Hg2ZnTe3 (space group Imm2), (010) surface, 20.6 Å film
functional: PBE
electron affinity: 4.62 eV

corderoite (Hg3S2Cl2) (space group I213), As substituting for S, 1 in 8
functional: PET-OMat-S (machine-learned potential)
substitution energy: 0.88 eV

BiSbSe2Te, Cl substituting for Te (Cl_Te) in a sheet, 1 out of 7
functional: r2SCAN+D3(BJ)-ATM
computed widest gap near the Fermi level: 1.191 eV
computed gap between filled and empty levels: 0.000 eV

NaAgO (space group I4/mmm), (110) surface, 19.9 Å film
functional: PBEsol
ionization energy: 3.98 eV

Al3InP3As (space group Amm2)
functional: GFN1-xTB (tight binding)
volume: 22.6 Å³ per atom

GaAlN2 (space group P3m1), (11-20) face, film thickness 7.9 Å
functional: PBE0@PBE
ionization energy: 6.95 eV

Zr2Ta5C7 (space group P-1), Hf substituting for Ta (Hf_Ta) (site 1 of 3), 1 out of 10
functional: PBEsol
density of states within about 0.4 eV of the Fermi level: 0.285 states/eV per atom

Sc3Al2N5 (space group C2/m)
functional: PBEsol
remark: doubtful
electron effective mass: 0.32 electron masses

Sr2Ag2AsPb (space group P-6m2)
functional: PBE
volume: 28.7 Å³ per atom

zinc blende GaBi, (110) face, film thickness 9.0 Å
functional: r2SCAN
electron affinity: 3.93 eV

TaWO4 (space group Cmmm), (010) face, film thickness 10.6 Å
functional: PET-OMAD-S (machine-learned potential)
surface energy: 1.62 J/m²

HfZrSi2O8 (space group I-4m2), neutral H interstitial (H_i), calculated in a cell of 36 atoms
functional: AM05
net spin moment of the cell: 1 μB
largest spin moment on one atom: 0.414 μB